Formula & Functional & Best power factor with electrons, as a mean over directions, by a model fitted to full matrix elements [μW/(cm K²)] \\
\hline
chalcopyrite-type CuPN2 & a model fitted to full electron-phonon transport (PBEsol, on bands fitted to HSE06's, with spin-orbit coupling) & 19 \\